Calculated properties

missing As atom near the interface of Al2O3 on In0.5Ga0.5As(001) terminated by cations, 2.0 Å below interface 1 on the In0.5Ga0.5As side, top Al2O3/cation-terminated In0.5Ga0.5As(001) interface
functional: r²SCAN
remark: one site in one model; one charge is only metastable; includes a wider rearrangement of the stack; the same calculation in HSE06 missed its lab check
transition level above valence band of In0.5Ga0.5As (+3/+1): -0.63 eV
transition level above valence band of In0.5Ga0.5As (+2/+1): -1.20 eV
transition level above valence band of In0.5Ga0.5As (+1/0): 0.43 eV
transition level above valence band of In0.5Ga0.5As (+1/-1): 0.39 eV
transition level above valence band of In0.5Ga0.5As (0/-1): 0.35 eV
transition level above valence band of In0.5Ga0.5As (-1/-2): 1.53 eV